r²SCAN run on CrNi12Zn3 in P4/mmm finished: average vacancy-set energy = 1.49 eV
r²SCAN run on Y-Co-Zn compound Y2Co2Zn in Immm, orthorhombic finished: average vacancy-set energy = 1.46 eV
r²SCAN run on V-Mn-Al compound V2Mn4Al3 in P-3m1, trigonal finished: average vacancy-set energy = 1.44 eV
r²SCAN run on lanthanum iridium silicide LaIr6Si4 in P-6m2, hexagonal finished: average vacancy-set energy = 1.65 eV
r²SCAN run on yttrium copper silicide YCuSi2 in Cmcm, orthorhombic finished: average vacancy-set energy = 0.87 eV
r²SCAN run on U-Sc-Ni compound USc2Ni9 in R-3m, rhombohedral finished: average vacancy-set energy = 1.39 eV
r²SCAN run on Sc-Ni-In compound Sc2Ni2In in Cmmm, orthorhombic finished: average vacancy-set energy = 1.66 eV
r²SCAN run on YCo9Si4 in I4/mcm finished: average vacancy-set energy = 1.43 eV
r²SCAN run on Fe-Ga-Al compound FeGa2Al6 in P-62m, hexagonal finished: average vacancy-set energy = 0.71 eV
r²SCAN run on MnFe3Al2 in Cmmm finished: average vacancy-set energy = 1.77 eV
r²SCAN run on thulium platinum copper silicide TmPtCuSi2 in I-4m2, tetragonal finished: average vacancy-set energy = 1.67 eV
r²SCAN run on nickel gold silicide Ni4Au2Si7 in C2/m, monoclinic finished: average vacancy-set energy = 1.15 eV
r²SCAN run on FeCo2 in P4/mmm finished: average vacancy-set energy = 1.71 eV
r²SCAN run on iron cobalt silicide Fe6CoSi in P4/mmm, tetragonal finished: average vacancy-set energy = 1.38 eV
r²SCAN run on ZrSi2 in Cmcm finished: average vacancy-set energy = 1.20 eV
PBEsol run on tantalum niobium antimonide TaNb6Sb in Pm-3, cubic finished: average vacancy-set energy = 3.30 eV